Calculated properties

- (100) CaFeGe<sub>2</sub>Mn surface (I-4m2), 5.8 Å thick film: PBEsol γ<sub>surf</sub> 1.58 J m-2
- Rh2Pd (I4/mmm), (100) surface, 5.4 Å film: PET-MAD-S 1.6 (machine-learned potential) γ<sub>surf</sub> 2.45 J m-2
- (100) CaGa<sub>2</sub>PtRh surface (P4/nmm), 6.4 Å thick film: PBEsol γ<sub>surf</sub> 1.33 J m-2
- TbTi2Ga4 (101) (I4/mmm, no. 139), 8.4 Å film: PET-OMat-S (machine-learned potential) γ<sub>surf</sub> 1.24 J m-2
- (10-10) Al<sub>2</sub>Mo<sub>3</sub>W<sub>3</sub> surface (R32), 8.1 Å thick film: PET-MAD-S 1.6 (machine-learned potential) γ<sub>surf</sub> 3.12 J m-2
- (11-20) Al<sub>2</sub>Co<sub>2</sub>Ti surface (R3m), 4.1 Å thick film: PET-OMat-S (machine-learned potential) (remark: doubtful: the cells may differ in a second way, such as a distortion that only some of them made, so their differences needn't come from the stated change) γ<sub>surf</sub> 1.61 J m-2
- (110) zinc peroxide surface (Pa-3), 3.4 Å thick film: SevenNet-l3i5 (machine-learned potential) γ<sub>surf</sub> 0.91 J m-2
- (100) B<sub>2</sub>Ba<sub>2</sub>CaS<sub>6</sub> surface (C2/m), 14.9 Å thick film: SevenNet-l3i5 (machine-learned potential) γ<sub>surf</sub> 0.36 J m-2
- (010) MoTa<sub>3</sub> surface (P2<sub>1</sub>/m), 9.2 Å thick film: PET-OMat-S (machine-learned potential) γ<sub>surf</sub> 2.41 J m-2
- (100) Cu<sub>2</sub>Se<sub>3</sub>Si surface (Cmc2<sub>1</sub>), 17.2 Å thick film: HISS (remark: doubtful: it includes the strain energy of another functional's geometry) γ<sub>surf</sub> 0.18 J m-2
- (100) calcium triphosphide surface (C2/m), 7.9 Å thick film: HSE12s (remark: doubtful: it includes the strain energy of another functional's geometry) γ<sub>surf</sub> 1.11 J m-2
- (010) dithallium tritelluride surface (C2/c), 9.7 Å thick film: MACE-MPA-0 (machine-learned potential) γ<sub>surf</sub> 0.14 J m-2
- Nb2Fe (I4/mmm), (100) surface, 7.8 Å film: vdW-DF-C09 (remark: doubtful: it includes the strain energy of another functional's geometry) γ<sub>surf</sub> 3.09 J m-2
- (111) At<sub>6</sub>Cs<sub>2</sub>Po surface (Fm-3m), 6.9 Å thick film: HSE06 γ<sub>surf</sub> 0.04 J m-2
- (010) In<sub>2</sub>LaPd<sub>8</sub> surface (P-1), 18.5 Å thick film: PET-OMat-S (machine-learned potential) γ<sub>surf</sub> 1.10 J m-2
- (10-10) N<sub>2</sub>TaY surface (R-3m), 5.6 Å thick film: HSE06 (remark: doubtful: it includes the strain energy of another functional's geometry) γ<sub>surf</sub> 2.11 J m-2